Crystal & Case & Functional & Remark & Result \\
\hline
lone Co adatom on an Pt-doped Co(0001) surface (1/4 of top-layer sites substituted) & - & r2SCAN+rVV10 & this method missed its lab check on metal adatoms; the added element's arrangement is assumed & atomic adsorption energy with respect to the isolated atom (negative means binding) -3.843 eV \\
α-quartz SiO$_2$(0001) slab with geminal silanols at 9.7 per nm² & band of the bend of OH bonded to Si (3 modes per cell) at the reacting site before the step O-H* + SiMe3(NMe2) → O-SiMe3* + HNMe2, computational cell 1.4 nm² in area & rev-vdW-DF2 & such values missed their lab check in r2SCAN+rVV10 & intensity-weighted mean harmonic frequency 1038 1/cm \\